DFT results

According to DFT-r2SCAN, hexagonal tantalum gallium nitride Ta2GaN [P6_3/mmc] has a density of 13.60 g/cm³, an energy above competing phases of 131 meV/atom, a cohesive energy of 6.56 eV/atom and a states at Fermi level of 0.29 per eV per atom.
At the DFT-r2SCAN level, orthorhombic barium manganese sulfide Ba2MnS3 [Pnma] shows a density of 4.31 g/cm³, an energy above competing phases of -11 meV/atom and a cohesive energy of 4.72 eV/atom.
According to DFT-r2SCAN, orthorhombic CsH2PO2 [Pnma] has a density of 2.96 g/cm³, an energy above competing phases of 41 meV/atom and a cohesive energy of 3.85 eV/atom.
At the DFT-r2SCAN level, hexagonal intermetallic WRu3 [P-6m2] shows a density of 14.31 g/cm³, an energy above competing phases of 131 meV/atom, a cohesive energy of 6.63 eV/atom and a states at Fermi level of 0.98 per eV per atom.
According to DFT-r2SCAN, tetragonal Cu2GaBO4 [I-4] has a density of 5.78 g/cm³, an energy above competing phases of 183 meV/atom and a cohesive energy of 5.01 eV/atom.
At the DFT-r2SCAN level, half-Heusler LiGaSi shows a density of 3.51 g/cm³, an energy above competing phases of 44 meV/atom and a cohesive energy of 3.24 eV/atom.
At the DFT-r2SCAN level, orthorhombic holmium aluminum carbide Ho3AlC3 [Pmma] shows a density of 7.58 g/cm³, an energy above competing phases of -8 meV/atom and a states at Fermi level of 0.28 per eV per atom.
At the r²SCAN+rVV10 level, AlSb [F-43m] shows a density of 4.23 g/cm³, an energy above competing phases of -238 meV/atom and a cohesive energy of 3.51 eV/atom. In the lab, AlSb (F-43m) shows a density of 4.218 g/cm³ (sphalerite) and a cohesive energy of 160 kcal/mol, or 3.47 eV per atom (ZnS type, atomization enthalpy at 298 K, thermochemical cycle).
According to DFT-r2SCAN, orthorhombic yttrium manganese boride YMn2B6 [Immm] has a density of 5.34 g/cm³, an energy above competing phases of 5 meV/atom, a cohesive energy of 5.87 eV/atom and a states at Fermi level of 0.19 per eV per atom.
According to DFT-r2SCAN, orthorhombic niobium manganese germanide Nb2Mn9Ge8 [Pnma] has a density of 7.53 g/cm³, an energy above competing phases of 7 meV/atom, a cohesive energy of 4.08 eV/atom and a states at Fermi level of 0.46 per eV per atom.
According to DFT-PBEsol, Cr5GeB2 [I4/mcm] has a density of 7.27 g/cm³, an energy above competing phases of 66 meV/atom and a states at Fermi level of 1.00 per eV per atom.
According to DFT-r2SCAN, monoclinic Ba3Si4P6 [P2_1/m] has a density of 3.72 g/cm³, an energy above competing phases of -1 meV/atom and a cohesive energy of 4.29 eV/atom.
According to DFT-r2SCAN, cubic copper chromium sulfide CuCr2S4 [Fd-3m] has a density of 4.13 g/cm³, an energy above competing phases of -61 meV/atom, a cohesive energy of 4.13 eV/atom and a states at Fermi level of 0.28 per eV per atom.
According to DFT-r2SCAN, MgTi2O4 [Fd-3m] (no spin) has a density of 4.05 g/cm³, a cohesive energy of 6.28 eV/atom and a states at Fermi level of 0.631 per eV per atom. As measured, MgTi2O4 (spinel, Fd-3m) has a density of 4.05 g/cm³ (pycnometry).
At the DFT-r2SCAN level, tetragonal lithium magnesium tin sulfide Li2MgSnS4 [I-4] shows a density of 2.66 g/cm³, an energy above competing phases of -10 meV/atom and a cohesive energy of 3.71 eV/atom.
At the r²SCAN+rVV10 level, triclinic KSrP3O9 [P-1] shows a density of 3.09 g/cm³, an energy above competing phases of 13 meV/atom and a cohesive energy of 5.46 eV/atom.
According to r²SCAN+U+rVV10, rhombohedral gadolinium copper oxide GdCuO2 [R-3m] has a density of 6.60 g/cm³ and an energy above competing phases of 30 meV/atom.
At the DFT-r2SCAN level, cryolite-type K3YF6 [P2_1/c] shows a density of 2.88 g/cm³, an energy above competing phases of 22 meV/atom and a cohesive energy of 4.77 eV/atom.
At the DFT-r2SCAN level, tetragonal calcium nickel germanide CaNi2Ge2 [I4/mmm] shows a density of 6.15 g/cm³, an energy above competing phases of -43 meV/atom, a cohesive energy of 4.39 eV/atom and a states at Fermi level of 0.59 per eV per atom.
At the r²SCAN+rVV10 level, struvite-(K) (KMgPO4·6H2O) shows a density of 1.94 g/cm³, an energy above competing phases of -5 meV/atom and a cohesive energy of 4.07 eV/atom.
According to DFT-r2SCAN, hexagonal delafossite CuScO2 has a density of 4.59 g/cm³, an energy above competing phases of 12 meV/atom and a cohesive energy of 5.99 eV/atom.
At the DFT-r2SCAN level, Hf3Nb2Ga3 [P63/mcm] shows a density of 10.52 g/cm³, an energy above competing phases of -60 meV/atom, a cohesive energy of 5.59 eV/atom and a states at Fermi level of 0.36 per eV per atom.
According to r²SCAN+U, ferberite (FeWO4) [P2/c] has a density of 7.46 g/cm³ and an energy above competing phases of -78 meV/atom. Experiment gives FeWO4 (P2/c) a density of 7.5 g/cm³ (ferberite, natural mineral).
At the r²SCAN+rVV10 level, 2H-MoS2 [P6_3/mmc] shows a density of 4.90 g/cm³, an energy above competing phases of -258 meV/atom and a cohesive energy of 5.04 eV/atom. When MoS2 (P63/mmc) is measured, the density is 4.999 g/cm³ (molybdenite 2H, X-ray density) and the cohesive energy is 5.13 eV per atom (heats of formation).
According to DFT-r2SCAN, hexagonal strontium calcium platinum boride SrCaPt8B2 [P6/mmm] has a density of 14.40 g/cm³, an energy above competing phases of -10 meV/atom, a cohesive energy of 5.85 eV/atom and a states at Fermi level of 0.45 per eV per atom.
According to DFT-r2SCAN, hexagonal niobium ruthenium boride Nb7Ru6B8 [P6/m] has a density of 9.08 g/cm³, an energy above competing phases of -24 meV/atom, a cohesive energy of 6.97 eV/atom and a states at Fermi level of 0.39 per eV per atom.
According to DFT-r2SCAN, cubic K2SiH6 has a density of 1.60 g/cm³, an energy above competing phases of -84 meV/atom and a cohesive energy of 2.52 eV/atom.
According to DFT-r2SCAN, tetragonal Mn2RhSn [I-4m2] has a density of 8.77 g/cm³, an energy above competing phases of -18 meV/atom, a cohesive energy of 4.14 eV/atom and a states at Fermi level of 0.41 per eV per atom.
At the optB86b-vdW level, tetragonal gallium bismuth antimonide Ga2BiSb [I-42d] shows a density of 6.32 g/cm³ and a states at Fermi level of 0.04 per eV per atom.
According to DFT-r2SCAN, Y(NO3)3 [P21/c] has a density of 2.75 g/cm³, an energy above competing phases of -100 meV/atom and a cohesive energy of 4.42 eV/atom.
At the DFT-r2SCAN level, triclinic Li4MnFe3(BO3)4 [P1] shows a density of 3.51 g/cm³, an energy above competing phases of 64 meV/atom and a cohesive energy of 5.60 eV/atom.
According to DFT-r2SCAN, Zn2As2O7 [C2/m] has a density of 4.99 g/cm³, an energy above competing phases of 10 meV/atom and a cohesive energy of 4.07 eV/atom.